First-principles data

Task: estimate the DFT-r2SCAN result for Pd2PtCd (space group Cmmm, #65).
Answer: minimum Pd–Cd interatomic distance 2.79 Å and minimum Pd–Pt interatomic distance 2.79 Å

Task: estimate the DFT-r2SCAN result for Ti5Zn (space group P-62m, #189).
Answer: closest Ti–Ti contact distance 2.75 Å and minimum Ti–Zn interatomic distance 2.81 Å

Q: What does r2SCAN+rVV10 give for Cs2PuO2Cl4 (space group C2/m, #12)?
A: The minimum Pu–O interatomic distance is 1.74 Å, the minimum Pu–Cl interatomic distance is 2.66 Å and the minimum Cs–O interatomic distance is 3.33 Å.

Q: What does DFT-r2SCAN give for Mg2Co3P (space group R-3m)?
A: The minimum Co–P interatomic distance is 2.29 Å and the minimum Mg–Co interatomic distance is 2.67 Å.

Task: estimate the r2SCAN+rVV10 result for Rb2CdTiS4 (space group Pmmn).
Answer: minimum Ti–S interatomic distance 2.22 Å, minimum Cd–S interatomic distance 2.50 Å and minimum Rb–S interatomic distance 3.28 Å

Task: estimate the DFT-r2SCAN result for Ru5Ga4Ge (space group P4/mmm, #123).
Answer: minimum Ru–Ge interatomic distance 2.57 Å and minimum Ru–Ga interatomic distance 2.58 Å

Q: What does DFT-r2SCAN give for La11Pd4Ag9 (space group Cmmm)?
A: The minimum La–Pd interatomic distance is 3.00 Å, the minimum Pd–Ag interatomic distance is 3.05 Å and the minimum La–Ag interatomic distance is 3.23 Å.

Task: estimate the DFT-r2SCAN result for Rh5PdSn3 (space group P6_3/mcm, #193).
Answer: minimum Rh–Sn interatomic distance 2.57 Å, closest Pd–Pd contact distance 2.77 Å and closest Rh–Rh contact distance 2.77 Å

Q: What does r2SCAN+rVV10 give for KLiCuBr3 (space group C2/m, #12)?
A: The minimum Li–Br interatomic distance is 2.39 Å, the minimum Cu–Br interatomic distance is 2.43 Å and the minimum K–Br interatomic distance is 3.14 Å.

Q: What does r2SCAN+rVV10 give for FrRaNbS4 (space group P2_1/m, #11)?
A: The minimum Nb–S interatomic distance is 2.26 Å, the minimum Ra–S interatomic distance is 3.26 Å and the minimum Fr–S interatomic distance is 3.64 Å.

Task: estimate the r2SCAN+U result for KFe(HPO3)2 (space group P63mc).
Answer: minimum H–P interatomic distance 1.39 Å, minimum P–O interatomic distance 1.52 Å, minimum Fe–O interatomic distance 2.00 Å and minimum K–O interatomic distance 2.91 Å

Task: estimate the r2SCAN+rVV10 result for Ba4BiAsCl2 (space group P2/m, #10).
Answer: minimum Ba–As interatomic distance 3.26 Å, minimum Ba–Cl interatomic distance 3.34 Å and minimum Ba–Bi interatomic distance 3.38 Å

Task: estimate the DFT-r2SCAN result for CsK5Ru2O9 (space group Pnma, #62).
Answer: minimum Ru–O interatomic distance 1.76 Å, minimum K–O interatomic distance 2.63 Å and minimum Cs–O interatomic distance 2.94 Å

Q: What does DFT-r2SCAN give for NbMoGe4 (space group C2/m, #12)?
A: The minimum Mo–Ge interatomic distance is 2.71 Å and the minimum Nb–Ge interatomic distance is 2.75 Å.

Task: estimate the DFT-r2SCAN result for NbFeIr2 (space group P4/mmm, #123).
Answer: minimum Fe–Ir interatomic distance 2.71 Å and minimum Nb–Ir interatomic distance 2.71 Å

Task: estimate the r2SCAN+rVV10 result for C15H11CrNO3 (space group P-1, #2).
Answer: minimum N–H interatomic distance 1.01 Å, minimum H–C interatomic distance 1.08 Å, minimum C–O interatomic distance 1.16 Å, minimum N–C interatomic distance 1.35 Å, closest C–C contact distance 1.39 Å and minimum Cr–C interatomic distance 1.80 Å